Formula, Space group, Case, Functional, Remark, Result
PbFe2F6, P-31m, -, r2SCAN meta-GGA, -, formation energy -2.37 eV atom⁻¹
Ca5Pb4Al, P4/mmm, at 2 GPa, r2SCAN+rVV10, -, mean density of states in a window of roughly ±0.2 eV centred on E_F 0.342 states/eV per atom
ScTiRu₆B, P4/nmm, -, TM, doubtful: it includes the strain energy of another functional's geometry, ΔE relative to the F4̄3m configuration -16.10 meV per atom
Cr₃Co, Pm3̄n, uniaxially strained by +0.8% along [001], HSEsol, -, mean density of states in a window of roughly ±0.2 eV centred on E_F 0.389 states/eV per atom; spin polarization near the Fermi level 42.66 %; maximum spin magnetic moment on a single atom 1.907 μ_B
Cs₂InF₅, P4/mmm, -0.75% biaxial strain parallel to (001), HSE06 hybrid DFT, -, a-axis lattice constant 6.714 angstrom; unit-cell edge length c 4.273 angstrom; ρ 4.101 g/cm^3; average nearest-neighbour interatomic distance 2.355 angstrom; smallest first-neighbour distance of cesium 3.209 angstrom; largest Cs–ligand distance in the first coordination shell 3.357 angstrom
Ca₂HfTiO₆, P4/mbm, -, G0W0+BSE, -, refractive index at 589 nm including excitonic effects 2.184
LuCuBi₂, P4/nmm, -, AM05, -, mean density of states in a window of roughly ±0.2 eV centred on E_F 0.332 states/eV per atom
Pt2PdNi4, C2/m, no spin, BEEF-vdW, -, theoretical band gap 0.00 eV
Cs2UO2Cl4, C2/m, +1.5% biaxial strain in the (001) plane, r2SCAN meta-GGA, -, largest U–ligand distance in the first coordination shell 1.780 angstrom
CdMnSe₂, Cm, -, MACE-MPA-0+D3(BJ) (machine-learned potential), -, incompressibility 44 GPa
HfPt₇, Fm3̄m, -, DFT-LDA, -, formation energy -0.52 eV atom⁻¹
La₂GdAg, I4/mmm, -, PET-OMat-S (machine-learned potential), -, incompressibility 34 GPa